Computed values

Q: What does DFT-HSE06 give for the complex formed by a substitutional scandium impurity at the gallium site and a gallium vacancy defect in wurtzite GaN (P63mc) (lowest-energy configuration for each charge state) (remark: the spin is unsure; not checked against measurements)?
A: The thermodynamic transition level ε(0/-1) relative to the valence band maximum at a hydrostatic volumetric strain of -1.5% is 1.324 eV, the thermodynamic transition level ε(0/-1) relative to the valence band maximum at a hydrostatic volumetric strain of +1.5% is 1.346 eV, the (0/-1) charge transition level above the VBM at -2% biaxial strain in the (001) plane is 1.251 eV, the (0/-1) charge transition level above the VBM at +2% biaxial strain in the (001) plane is 1.232 eV, the ε(0/-1) − E_VBM for the lowest-energy orientation under [100] uniaxial stress at -1% strain is 1.286 eV and the ε(0/-1) − E_VBM for the lowest-energy orientation under [100] uniaxial stress at +1% strain is 1.307 eV.

Q: What does DFT-HSE06 give for the complex formed by a substitutional nitrogen impurity at the oxygen site and a substitutional titanium impurity at the hafnium site in HfZrO4 (Pc) (ordered phase of the alloy, minimum-energy defect configuration at each q) (remark: not checked against measurements)?
A: The thermodynamic transition level ε(+3/+1) relative to the valence band maximum at a hydrostatic volumetric strain of -1.5% is 2.019 eV, the thermodynamic transition level ε(+3/+1) relative to the valence band maximum at a hydrostatic volumetric strain of +1.5% is 2.072 eV, the (+3/+1) charge transition level above the VBM at -2% biaxial strain in the (001) plane is 1.961 eV, the (+3/+1) charge transition level above the VBM at +2% biaxial strain in the (001) plane is 2.117 eV, the (+3/+1) charge transition level above the VBM at -1% strain under uniaxial stress along [100] is 2.008 eV and the (+3/+1) charge transition level above the VBM at +1% strain under uniaxial stress along [100] is 2.076 eV.

Task: estimate the DFT-HSE06 result for the complex formed by a substitutional sulfur impurity at the oxygen site and a substitutional strontium impurity at the hafnium site in monoclinic HfO2 (lowest-energy configuration for each charge state) (remark: its two charges lie on unlike sites or axes; not checked against measurements).
Answer: thermodynamic transition level ε(+2/0) relative to the valence band maximum at a hydrostatic volumetric strain of -1.5% 2.075 eV, thermodynamic transition level ε(+2/0) relative to the valence band maximum at a hydrostatic volumetric strain of +1.5% 2.132 eV, (+2/0) charge transition level above the VBM at -2% biaxial strain in the (001) plane 2.182 eV, (+2/0) charge transition level above the VBM at +2% biaxial strain in the (001) plane 2.109 eV, (+2/0) charge transition level above the VBM at -1% strain under uniaxial stress along [100] 2.101 eV and (+2/0) charge transition level above the VBM at +1% strain under uniaxial stress along [100] 2.100 eV

Task: estimate the DFT-HSE06 result for the complex formed by a substitutional lanthanum impurity at the hafnium site and interstitial hydrogen in zircon-type HfSiO4 (lowest-energy configuration for each charge state) (remark: the supercell may bias an open shell's anisotropy; not checked against measurements).
Answer: thermodynamic transition level ε(+2/+1) relative to the valence band maximum at a hydrostatic volumetric strain of -1.5% 0.144 eV, thermodynamic transition level ε(+2/+1) relative to the valence band maximum at a hydrostatic volumetric strain of +1.5% 0.191 eV, (+2/+1) charge transition level above the VBM at -2% biaxial strain in the (001) plane 0.220 eV, ε(+2/+1) − E_VBM for the lowest-energy orientation under [100] uniaxial stress at -1% strain 0.166 eV and ε(+2/+1) − E_VBM for the lowest-energy orientation under [100] uniaxial stress at +1% strain 0.141 eV